Calculated properties

Task: estimate the r2SCAN result for an interstitial O2 molecule in amorphous Ga-Zn oxide (Ga:Zn = 2:1) (charge -1, as a superoxide ion, with O bonded to Ga at 2.14 Å, and O bonded to Zn at 2.07 Å) (remark: a learned potential made the glass).
Answer: O-O bond length 1.324 Å, highest harmonic wavenumber of the defect's atoms, with the host held 1175 cm-1 and mean Bader charge of that O -0.39 e

Q: What does r2SCAN give for interstitial oxygen in amorphous indium gallium zinc oxide (In:Ga:Zn = 2:3:1) (charge 0, as a peroxide ion, with O bonded to Ga at 1.90 Å, In at 2.16 Å, and O bonded to Ga at 1.94 Å, Zn at 2.18 Å) (remark: a learned potential made the glass)?
A: The O-O bond length is 1.461 Å, the highest harmonic wavenumber of the defect's atoms, with the host held is 882 cm-1 and the mean Bader charge of that O is -0.71 e.